Calculated properties

Compound & Symmetry & Theory & Result \\
\hline
Sn1 Ti2 & Cmcm & r²SCAN & mean interband ε2 from 800 to 2500 nm 34 \\
Cs1 F6 Pd1 Rb1 & P3m1 & r²SCAN & nearest neighbours (Pd–F) 1.92 Å; nearest neighbours (Cs–F) 3.05 Å; nearest neighbours (Rb–F) 3.05 Å \\
Ag3 Pd1 Sc10 & P6$_{3}$/mmc & r²SCAN & nearest neighbours (Sc–Pd) 2.63 Å; nearest neighbours (Sc–Ag) 2.86 Å \\
Sc2RuAl & P4/mmm & r²SCAN & nearest neighbours (Sc–Ru) 2.77 Å; nearest neighbours (Sc–Al) 2.94 Å \\
FeNi2Ir3 & C2/m & r²SCAN & electrons per atom (filled shells, Fe 3d) 6.5; band centre from the Fermi level (filled shells, Fe 3d) -3.57 eV; electrons per atom (filled shells, Ni 3d) 8.7; band centre from the Fermi level (filled shells, Ni 3d) -2.14 eV; electrons per atom (filled shells, Ir 5d) 8.0; band centre from the Fermi level (filled shells, Ir 5d) -3.70 eV \\
Ca1 Cu4 O8 Sr2 & Cmmm & r²SCAN & states at the Fermi level 0.22 per eV per atom \\
Al1 C3 S6 Ta6 & C2/m & r²SCAN & unscreened plasma energy of free electrons 3.84 eV; least unscreened plasma energy over polarisations 1.89 eV; lowest plasmon 22.58 eV; sunlight absorbed by an opaque piece 53 %; daylight through a 10 nm film 48 %; width of hyperbolic range 0.97 eV \\
In2S3 & Cmc21 & r²SCAN+rVV10 & electron mass within layers 0.19 m_e; electron density of states mass 0.18 m_e; effective density of conduction states at 300 K 2e+18 per cm³; distance to the next conduction band 1.10 eV; hole mass 0.96 m_e; hole mass within layers 1.6 m_e \\